First-principles data

## iPrOH adsorbed on 4H-SiC(0001), with one H on each top Si atom, undissociated, 1.02 molecules/nm²
r²SCAN+rVV10 results
remark: not checked against measurements
adsorption energy (negative if bound): -0.25 eV

## Ti in place of one W atom in the top plane of the W(100) surface
rev-vdW-DF2 results
height of Ti above the clean surface's top atoms: 0.11 Å
displacement of Ti from the lattice site: 0.16 Å
distance from Ti to the nearest W: 2.64 Å
Bader charge of Ti: 0.97 e
largest displacement of a host atom: 0.09 Å

## wurtzite gallium(III) nitride (space group P6₃mc), magnesium–vacancy complex (Mg_Ga–Va_Ga), charge -1, spin 3/2, about C1 symmetry, nucleus: Ga with 4 N at 1.89 to 1.96 Å, 1.89 Å from the atom with the most spin
r²SCAN on HSE06 geometries results
remark: the isotropic part lacks core polarization; in a test radical the isotropic part was over 25% off the all-electron value
isotropic ⁶⁹Ga hyperfine coupling a: -37.9 MHz
axial ⁶⁹Ga hyperfine coupling b (A∥ = a + 2b): 0.68 MHz

## amorphous In-Ga-Zn oxide (In:Ga:Zn = 2:2:1), random atom, defect-free
LAK ΔSCF on r²SCAN geometries results
remark: not checked against measurements; a learned potential made the glass
core-level O 1s binding-energy shift (relative to its element's mean in the defect-free film, mean over 64 sites): 0.00 eV
core-level O 1s binding-energy shift (relative to its element's mean in the defect-free film, lowest of 64 sites): -0.85 eV
core-level O 1s binding-energy shift (relative to its element's mean in the defect-free film, highest of 64 sites): 0.93 eV
scatter (1σ) of the core-level O 1s binding-energy shift (over 64 sites): 0.45 eV
core-level O 1s binding-energy shift (relative to its element's mean in the defect-free film, mean over the 11 sites where it's bonded to 2 In and 1 Ga): -0.10 eV
core-level O 1s binding-energy shift (relative to its element's mean in the defect-free film, mean over the 5 sites where it's bonded to 2 In, 1 Ga and 1 Zn): -0.08 eV

## the reaction SiF3N(CH3)2* → N(CH3)2* + SiF3* on Si-terminated C54-TiSi2(111)
RPBE//rev-vdW-DF2 results
remark: the barrier may be too low, as DFT didn't follow the whole path; DFT didn't follow the whole path; the reactant is unbound in this method, so this means little
activation barrier from the adsorbed reactant: 0.93 eV

## unimolecular decomposition of the free OsOCl₄ cation to Cl + OsOCl₃⁺
ωB97M-V//ωB97X-D3(BJ) results
remark: not checked against measurements; far from the other functionals
dissociation energy at 0 K: 1.18 eV

## non-crystalline TiSi₂O₆, reaction Ti-O + H2O → Ti-OH + H-O of one molecule with one Ti-O bond, at one 1.79 Å bond picked as typical, with the attacked Ti bonded to 4 O, and the leaving O to 1 Si and 1 Ti at an angle of 165° to the bond, with the molecule beside it, before it reacts
r²SCAN+rVV10 results
remark: a learned potential made the glass; other bonds change too
Bader charge of the attacked Ti: 2.33 e
Bader charge of the leaving O: -1.41 e
Bader charge of the molecule's O: -1.31 e
Bader charge of the transferred H: 0.66 e

## reduced-density amorphous InGaZnO₄ (ρ = 4.75 g cm⁻³), Ga atom (bonded to 4 O; 3.47 Å from the defect) at an O vacancy (charge 0; the missing O was bonded to 1 In, 1 Ga and 1 Zn; nearest metals Ga at 1.5 Å, In at 1.9 Å, Zn at 2.2 Å, Ga at 3.3 Å and Ga at 3.4 Å)
r2SCAN results
remark: such values missed their lab check; a learned potential made the glass; the sign means little, as η is near 1
quadrupole coupling C_Q of ⁷¹Ga: 16.9 MHz
field-gradient asymmetry η: 0.92

## tantalum disilicide (space group P6₂22), randomly placed Ta vacancies, concentration 10% on the tantalum sublattice, 3.2 per 100 sites overall
PBEsol results
root-mean-square displacement of the atoms from their lattice sites: 0.07 Å
largest principal strain against the perfect crystal at equal volume (in any cell, uncertain by up to 2 points): 0.4 %

## a-La₂O₃-coated a-SiO₂, O atom (bonded to 2 Si at 1.64 to 1.66 Å and 1 La at 2.78 Å; 0.5 Å into the amorphous SiO2 from the interface) in a stack
HSE06 results
remark: one small model of the interface
intrinsic-atomic-orbital (IAO) charge of O (ground state): -0.90 e

## ruthenium aluminide (space group Pm3̄m), Co on Al's site at the antiphase boundary on (112), R = 1/2[111̄], after in-plane sliding away from the ideal structure
RPBE on r²SCAN geometries results
remark: not checked against measurements
segregation energy (on the site nearest the fault plane, negative if bound): -0.678 eV

## non-crystalline Al₂O₃ carrying 7.2 OH per nm² of surface, Ru atom (bonded to 8 C) of intact adsorbed RuCpEt(CO)2, adsorbate coverage of 0.90 per nm²
PBEsol ΔSCF on r²SCAN+rVV10 geometries results
remark: its lab check passed, but had no case like this; one small patch, and a learned potential made the glass; the surface is metastable, as it has a lower form; its calibration, in a metal, may not carry over; less sure for a transition metal in a compound
core-level Ru 3d5/2 binding energy (from the vacuum level of the adsorbate-free surface, calibrated to one measured line): 286.97 eV

## a-In–Ga–Zn–O with cation ratio In:Ga:Zn = 3:1:2, O atom (bonded to 1 In and 3 Zn; 2.96 Å from the defect) at an O vacancy holding one H (charge +1; as H on metal; the missing O was bonded to 1 In, 1 Ga and 2 Zn; nearest metals Ga at 1.7 Å, In at 2.2 Å, Zn at 2.9 Å, Zn at 3.0 Å and Zn at 3.0 Å)
r2SCAN results
remark: not checked against measurements; a learned potential made the glass; includes a lasting rearrangement of the glass; without the cell's charged background, about 0.2 eV higher per unit of positive charge; with the core hole its sign may differ
initial-state O 1s binding-energy shift (relative to its element's mean in the defect-free film): 0.35 eV
initial-state O 1s binding-energy shift (relative to the same atom without the defect): 0.23 eV

## aluminum (space group Fm3̄m), cleavage through a sheet of interstitial H in the (111) plane, H areal density 29.04 nm⁻², i.e. 2 per 2D primitive cell, uncharged cell, interlayer spacing 2.30 Å at the cut
r2SCAN results
remark: the guests by themselves already part the crystal
change in the relaxed work of separation per H atom (its segregation energy from the crystal to the new surface, negative if it embrittles): -0.51 eV
relative change in the relaxed work of separation (from the pure crystal's): -125.6 %

## amorphous In-Ga-Zn oxide (In:Ga:Zn = 2:1:1), H atom (neighbours Ga at 1.58 Å (which has 4 O); nearest O at 2.56 and 2.61 Å; H at 2.16 Å) at an O vacancy holding two H (charge 0; as two H on metals; the missing O was bonded to 2 Ga and 1 Zn; nearest metals Ga at 1.9 Å, Zn at 1.9 Å, Ga at 2.2 Å, Ga at 2.8 Å and In at 3.6 Å)
r2SCAN results
remark: such values missed their lab check, which had only other elements; a learned potential made the glass; includes a lasting rearrangement of the glass
quadrupole coupling C_Q of ²H: 0.071 MHz
field-gradient asymmetry η: 0.10

## β-Si3N4 (space group P63/m), Y on Si's site, charge 0, spin 1/2, about Cs symmetry, nucleus: Si with 4 N at 1.65 to 1.78 Å, 3.72 Å from the atom with the most spin, mean of 2 alike
r²SCAN on HSE06 geometries results
net spin on the atom (in its Voronoi cell): 0.000 electrons